1. NiB (I41/amd, #141): HSE06 (remark: doubtful: it includes the strain energy of another functional's geometry) relative energy E_rel (reference: Cmcm structure) 31.69 meV/atom
2. VB (I41/amd, #141): LDA (remark: doubtful: it includes the strain energy of another functional's geometry) relative energy E_rel (reference: Cmcm structure) 9.63 meV/atom
3. alpha-ZrSi (Pnma, #62): LAK (remark: doubtful: it includes the strain energy of another functional's geometry) relative energy E_rel (reference: Cmcm structure) -1.63 meV/atom
4. ZrSi2 (P6/mmm, #191): HSE12s (remark: doubtful: it includes the strain energy of another functional's geometry) relative energy E_rel (reference: Cmcm structure) 408.3 meV/atom
5. MgSeO4 (I-4): r²SCAN+D3(BJ) relative energy E_rel (reference: Cmcm structure) 104.2 meV/atom
6. FeB-type HfSi (Pnma, #62): LDA (remark: doubtful: it includes the strain energy of another functional's geometry) relative energy E_rel (reference: Cmcm structure) -1.22 meV/atom
7. akimotoite (MgSiO3) (R-3): HSE12s (remark: doubtful: it includes the strain energy of another functional's geometry) relative energy E_rel (reference: Cmcm structure) -144.3 meV/atom
8. NbSi (Fm-3m, #225): RPA@r²SCAN relative energy E_rel (reference: Cmcm structure) 378.6 meV/atom
9. InVO4 (Pnc2, #30): HSE06 (remark: doubtful: it includes the strain energy of another functional's geometry) relative energy E_rel (reference: Cmcm structure) 96.19 meV/atom
10. MgMoO4 (C2/c): MS1 (remark: doubtful: it includes the strain energy of another functional's geometry) relative energy E_rel (reference: Cmcm structure) 49.49 meV/atom